| Formula | Symmetry | Theory | Result |
|---|---|---|---|
| Tl4CaCdO8 | #160 | r²SCAN | absorptance averaged over the solar spectrum in the opaque limit 81 %; fraction of daylight transmitted by a 10-nm-thick film 70 %; width of the hyperbolic region 0.00 eV; average imaginary part of the interband relative permittivity (800–2500 nm) 1.4 |
| Sr4S3 | #166 | r²SCAN+rVV10 | absorptance averaged over the solar spectrum in the opaque limit 79 %; fraction of daylight transmitted by a 10-nm-thick film 80 %; width of the hyperbolic region 0.00 eV; average imaginary part of the interband relative permittivity (800–2500 nm) 5.4 |
| C20H8NiS12 | P-1 | r²SCAN+rVV10 | absorptance averaged over the solar spectrum in the opaque limit 83 %; fraction of daylight transmitted by a 10-nm-thick film 86 %; width of the hyperbolic region 0.48 eV; average imaginary part of the interband relative permittivity (800–2500 nm) 1.1 |
| Sr2GeN2 | P42/mbc | r²SCAN | absorptance averaged over the solar spectrum in the opaque limit 73 %; fraction of daylight transmitted by a 10-nm-thick film 73 %; width of the hyperbolic region 0.52 eV; average imaginary part of the interband relative permittivity (800–2500 nm) 4.7 |
| BaCuBi | P63/mmc | r²SCAN+rVV10 | absorptance averaged over the solar spectrum in the opaque limit 56 %; fraction of daylight transmitted by a 10-nm-thick film 28 %; width of the hyperbolic region 0.00 eV; average imaginary part of the interband relative permittivity (800–2500 nm) 5.9 |
| AsP | #10 | r²SCAN+rVV10 | absorptance averaged over the solar spectrum in the opaque limit 60 %; fraction of daylight transmitted by a 10-nm-thick film 35 %; width of the hyperbolic region 0.00 eV; average imaginary part of the interband relative permittivity (800–2500 nm) 4.1 |
| AgInSe2 | #160 | r²SCAN+rVV10 | absorptance averaged over the solar spectrum in the opaque limit 77 %; fraction of daylight transmitted by a 10-nm-thick film 65 %; width of the hyperbolic region 0.04 eV; average imaginary part of the interband relative permittivity (800–2500 nm) 2.6 |
| RbKZn2BiAs | #156 | r²SCAN+rVV10 | absorptance averaged over the solar spectrum in the opaque limit 69 %; fraction of daylight transmitted by a 10-nm-thick film 42 %; width of the hyperbolic region 0.00 eV; average imaginary part of the interband relative permittivity (800–2500 nm) 3.5 |
| ZnSiAs2 | #160 | r²SCAN | absorptance averaged over the solar spectrum in the opaque limit 68 %; fraction of daylight transmitted by a 10-nm-thick film 53 %; width of the hyperbolic region 0.00 eV; average imaginary part of the interband relative permittivity (800–2500 nm) 3.7 |
| V2MnIr | #216 | r²SCAN | absorptance averaged over the solar spectrum in the opaque limit 40 %; fraction of daylight transmitted by a 10-nm-thick film 10 %; average imaginary part of the interband relative permittivity (800–2500 nm) 39 |
| CaZn2BiSb | #156 | r²SCAN+rVV10 | absorptance averaged over the solar spectrum in the opaque limit 57 %; fraction of daylight transmitted by a 10-nm-thick film 25 %; width of the hyperbolic region 0.00 eV; average imaginary part of the interband relative permittivity (800–2500 nm) 2.3 |
| MgPt2O6 | #162 | r²SCAN | absorptance averaged over the solar spectrum in the opaque limit 73 %; fraction of daylight transmitted by a 10-nm-thick film 77 %; width of the hyperbolic region 0.08 eV; average imaginary part of the interband relative permittivity (800–2500 nm) 8.1 |
| BaAuGe | #198 | r²SCAN | absorptance averaged over the solar spectrum in the opaque limit 54 %; fraction of daylight transmitted by a 10-nm-thick film 35 %; average imaginary part of the interband relative permittivity (800–2500 nm) 26 |
| Y3InC | Pm-3m | r²SCAN | absorptance averaged over the solar spectrum in the opaque limit 55 %; fraction of daylight transmitted by a 10-nm-thick film 28 %; average imaginary part of the interband relative permittivity (800–2500 nm) 16 |
| Tl3SbO7 | Cmcm | r²SCAN | absorptance averaged over the solar spectrum in the opaque limit 80 %; fraction of daylight transmitted by a 10-nm-thick film 73 %; width of the hyperbolic region 0.00 eV; average imaginary part of the interband relative permittivity (800–2500 nm) 0.89 |
| ReFeP | Pnma | r²SCAN | absorptance averaged over the solar spectrum in the opaque limit 42 %; fraction of daylight transmitted by a 10-nm-thick film 13 %; width of the hyperbolic region 0.00 eV; average imaginary part of the interband relative permittivity (800–2500 nm) 30 |
| Cs2AgCuBr4Cl2 | #139 | r²SCAN+U+rVV10 | absorptance averaged over the solar spectrum in the opaque limit 68 %; fraction of daylight transmitted by a 10-nm-thick film 76 %; width of the hyperbolic region 0.60 eV; average imaginary part of the interband relative permittivity (800–2500 nm) 12 |
| TiCrRuGa | #216 | r²SCAN | absorptance averaged over the solar spectrum in the opaque limit 47 %; fraction of daylight transmitted by a 10-nm-thick film 19 %; average imaginary part of the interband relative permittivity (800–2500 nm) 12 |
| Pb2Bi2Te5 | #164 | r²SCAN+rVV10 | absorptance averaged over the solar spectrum in the opaque limit 43 %; fraction of daylight transmitted by a 10-nm-thick film 12 %; width of the hyperbolic region 0.00 eV; average imaginary part of the interband relative permittivity (800–2500 nm) 23 |
| BaGeF | R-3m | r²SCAN | absorptance averaged over the solar spectrum in the opaque limit 67 %; fraction of daylight transmitted by a 10-nm-thick film 43 %; width of the hyperbolic region 0.00 eV; average imaginary part of the interband relative permittivity (800–2500 nm) 2.7 |
| MgHfPd2Bi2 | #122 | r²SCAN | absorptance averaged over the solar spectrum in the opaque limit 53 %; fraction of daylight transmitted by a 10-nm-thick film 22 %; width of the hyperbolic region 0.00 eV; average imaginary part of the interband relative permittivity (800–2500 nm) 14 |
| ordered Hg0.8Cd0.2Se | #119 | r²SCAN+rVV10 | absorptance averaged over the solar spectrum in the opaque limit 71 %; fraction of daylight transmitted by a 10-nm-thick film 48 %; width of the hyperbolic region 0.00 eV; average imaginary part of the interband relative permittivity (800–2500 nm) 3.8 |
| ZrPdGe | #62 | r²SCAN | absorptance averaged over the solar spectrum in the opaque limit 46 %; fraction of daylight transmitted by a 10-nm-thick film 22 %; width of the hyperbolic region 0.00 eV; average imaginary part of the interband relative permittivity (800–2500 nm) 31 |
| YSc2GaC | #123 | r²SCAN | absorptance averaged over the solar spectrum in the opaque limit 53 %; fraction of daylight transmitted by a 10-nm-thick film 20 %; width of the hyperbolic region 0.00 eV; average imaginary part of the interband relative permittivity (800–2500 nm) 16 |
| CaAuScSe3 | #11 | r²SCAN | absorptance averaged over the solar spectrum in the opaque limit 69 %; fraction of daylight transmitted by a 10-nm-thick film 51 %; width of the hyperbolic region 0.00 eV; average imaginary part of the interband relative permittivity (800–2500 nm) 2.2 |
| LiN | #71 | r²SCAN | absorptance averaged over the solar spectrum in the opaque limit 45 %; fraction of daylight transmitted by a 10-nm-thick film 53 %; width of the hyperbolic region 2.03 eV; average imaginary part of the interband relative permittivity (800–2500 nm) 9.5 |
| Ta2PdS6 | C2/m | r²SCAN+rVV10 | absorptance averaged over the solar spectrum in the opaque limit 66 %; fraction of daylight transmitted by a 10-nm-thick film 44 %; width of the hyperbolic region 0.00 eV; average imaginary part of the interband relative permittivity (800–2500 nm) 6.0 |
| NaAuP | #12 | r²SCAN | absorptance averaged over the solar spectrum in the opaque limit 64 %; fraction of daylight transmitted by a 10-nm-thick film 42 %; width of the hyperbolic region 0.00 eV; average imaginary part of the interband relative permittivity (800–2500 nm) 7.4 |
| YIrP | P213 | r²SCAN | absorptance averaged over the solar spectrum in the opaque limit 50 %; fraction of daylight transmitted by a 10-nm-thick film 21 %; average imaginary part of the interband relative permittivity (800–2500 nm) 26 |
| BaBi2 | #11 | r²SCAN+rVV10 | absorptance averaged over the solar spectrum in the opaque limit 52 %; fraction of daylight transmitted by a 10-nm-thick film 23 %; width of the hyperbolic region 0.00 eV; average imaginary part of the interband relative permittivity (800–2500 nm) 17 |
| SrRu4Ge6 | #121 | r²SCAN | absorptance averaged over the solar spectrum in the opaque limit 53 %; fraction of daylight transmitted by a 10-nm-thick film 26 %; width of the hyperbolic region 0.00 eV; average imaginary part of the interband relative permittivity (800–2500 nm) 22 |
| Ra2EuWO6 | #225 | r²SCAN | absorptance averaged over the solar spectrum in the opaque limit 84 %; fraction of daylight transmitted by a 10-nm-thick film 97 %; average imaginary part of the interband relative permittivity (800–2500 nm) 4.7 |